Calculated properties

When the reaction HfCp(OMe)3 → Hf(C5H5)(OMe)2* + OMe* (HfCp(OMe)3 = (cyclopentadienyl)trimethoxohafnium) on amorphous Ta2O5 with 4.7 OH per nm² (1.27 nm² cell) is calculated with r2SCAN+rVV10 (remark: crowded by its periodic images; one patch of a glass that a learned potential made; the saddle may be that of another motion; the slab has a lower form), the Bader charge on the reacting Ta atom in the transition state is 3.04 e and the Bader charge on the reacting Hf atom in the transition state is 2.54 e.